Computed values

According to SevenNet-l3i5 (machine-learned potential), BeMg4S3Te2 (R3m) (remark: without LO-TO splitting) has a highest Γ-point phonon frequency of 431 cm⁻¹.

At the SevenNet-0+D3(BJ) (machine-learned potential) level, Ba₂AsTaO₆ (Fm3̄m, #225) shows a Voigt–Reuss–Hill shear modulus of 62.22 GPa, a modulus of elasticity (Hill average) of 165.1 GPa, a Voigt-Reuss-Hill Poisson ratio ν_VRH of 0.326, a longitudinal wave speed cL in a polycrystal of 5.787 km/s, a polycrystalline transverse sound velocity of 2.938 km/s and a θD from the mean sound velocity of 402.7 K.

According to DFT-PBEsol, CaNiSi3 (I4mm) has a volume of 15.7 A^3/atom.

At the OFR2 level, MoCuPt (I4mm, #107) shows a volume of 13.9 A^3/atom.

According to DFT (LDA), BaPbF₄ (P4/mmm, #123) has a hole effective mass mh* harmonically averaged over directions of 2.705 m₀.

At the DFT-HSE06 level, Lu₂HfO₅ (C2/c, #15) (on the lattice of Lu2TiO5) shows a theoretical Eg (direct) of 6.495 eV.

At the r2SCAN+rVV10 level, Co2MnFe (P4/mmm) shows a total magnetic moment per atom of 2.26 μ_B/atom.

According to DFT-r2SCAN, Hg₃S₂Se (R3m, #160) has a volume of 27.2 A^3/atom.

According to rVV10, NbWS3Se (P3m1) (remark: without LO-TO splitting) has a highest Γ-point phonon frequency of 394 cm⁻¹.

According to spline MEAM (force field), BC8 elemental silicon (+5.4% shear strain between [001] and [110]) has an energy relative to the unstrained structure of 14.03 meV per atom and a tangential stress of 4.412 GPa.

According to PBEsol+DMFT, CaCuO₂ (P4/mmm, #123) (+2% uniaxial strain along [100], other dimensions held) has a largest screened d-shell local moment in the paramagnetic phase of 0.252 μB, a highest instantaneous on-site magnetic moment of the d electrons of 0.796 μB and a quasi-particle mass in units of the bare band mass of 2.166.

According to DFT-r2SCAN, Ca₃SnGe₂Te₆ (P1, #1) has a ΔEf of -0.99 eV/atom.